Pt₅W [Cmmm, orthorhombic], (010) facet, slab thickness = 17.6 Å / DFT-PBEsol / calculated band gap: 0.00 eV
Zn₃Cd₂S₂Se₃ [Imm2, orthorhombic], (100) facet, slab thickness = 6.0 Å / DFT-r2SCAN / calculated band gap: 2.02 eV
HfSeTe [Cm, monoclinic], isolated sheet, thickness 1 layer / HSE06+D3(BJ) / calculated band gap: 0.40 eV
Sn₆Se₅ [C2/m, monoclinic] / MS0 / calculated band gap: 0.00 eV
CuTa [P4/nmm, tetragonal] / HSE03 / calculated band gap: 0.00 eV
Bi₂Ag₂Ba [P4/nmm, tetragonal], (100) facet, slab thickness = 4.9 Å / HSE12s / calculated band gap: 0.00 eV
YIrPtSi2 [P4/nmm], (100) surface, 10.2 Å film / DFT-HSE06 / calculated band gap: 0.00 eV
YO₂ [C2/m, monoclinic], (010) facet, slab thickness = 5.6 Å / DFT-PBEsol / calculated band gap: 2.37 eV
Rh₃V₂ [Immm, orthorhombic], (110) facet, slab thickness = 8.6 Å / DFT-HSE06 / calculated band gap: 0.00 eV
AgBaSi, slab model of the (112̄0) surface, thickness ≈ 11 Å, indices referred to the ordered cell, Au substituted for the outermost Ag / DFT-PBEsol / calculated band gap: 0.00 eV
Pd6Zn2B [Fm-3m], (111) surface, 4.6 Å film / r²SCAN+D3(BJ)-ATM / calculated band gap: 0.00 eV
Ga₆ZnMg₅ [Immm, orthorhombic], (001) facet, slab thickness = 12.7 Å / DFT-HSE06 / calculated band gap: 0.00 eV
Cd₃Mg₂S₅ [Imm2, orthorhombic], (100) facet, slab thickness = 8.1 Å / HISS+SOC / calculated band gap: 3.74 eV
PbCdOCl2 [P21/c], (010) surface, 18.1 Å film / BEEF-vdW / calculated band gap: 3.49 eV
MgSc4Al5 [P4/mmm], (101) surface, 12.5 Å film / DFT-HSE06 / calculated band gap: 0.00 eV
Y5GaSe4 [I4/m] / DFT-PBEsol / calculated band gap: 0.00 eV
ReTe2 [P-1], sheet, 2 layers / MVS / calculated band gap: 0.99 eV
Al₂FeVMn₄ [P4/mmm, tetragonal] / mBEEF (remark: doubtful) / calculated band gap: 0.00 eV
PdV₆Ta₂ [Immm, orthorhombic] / DFT-HSE06 / calculated band gap: 0.00 eV
chalcopyrite zinc silicon nitride / DFT-HSE06 / calculated band gap: 4.59 eV
Zr4SnC2Se [P-6m2], (11-20) surface, 6.8 Å film / DFT-r2SCAN / calculated band gap: 0.00 eV
Al₂SeSTe [Cc, monoclinic] / DFT-HSE06 / calculated band gap: 3.45 eV
Co₃CsO₆ [C2/m, monoclinic], (010) facet, slab thickness = 8.4 Å / HISS / calculated band gap: 2.45 eV
Al₂TiTa [P4/mmm, tetragonal] / DFT-HSE06 / calculated band gap: 0.00 eV
Sc₄YN₅ [I4/m, tetragonal], (100) facet, slab thickness = 3.6 Å / DFT-HSE06 / calculated band gap: 1.90 eV
PbGa₂Br₆ [R3, rhombohedral] / DD-r²SCANH / calculated band gap: 4.34 eV
MgNaSb [P4/nmm, tetragonal] / HSE06@PBE / calculated band gap: 1.60 eV
PdLi₂Br₆ [P3̄1m, trigonal], isolated sheet, 4-layer stack / HSE06+D3 / calculated band gap: 2.21 eV
In₂Pd [Fm3̄m, cubic], (111) facet, slab thickness = 18.3 Å / DFT-r2SCAN / calculated band gap: 0.00 eV
Pb₃Yb, slab model of the (111) surface, approximately 8 Å thick, with Pd on the outermost Pb sites / DFT (LDA) (remark: 4f levels left out) / calculated band gap: 0.00 eV
HgS (mercury sulfide) [Pnma, orthorhombic] / HSE06+D3(BJ) / calculated band gap: 2.47 eV [observed: HgS (cinnabar (alpha), P3121): band gap = 2.1 eV (direct)]
MgPb2SSe2 [Imm2], (100) surface, 4.1 Å film / DFT-HSE06 / calculated band gap: 2.60 eV